{"formula": "Cd6TeS3Se2", "sg": "Cm, monoclinic", "xc": "r²SCAN", "ΔE_mix vs. Cm Cd3S2Se and Cm Cd3Te2Se [meV per atom]": 10.74}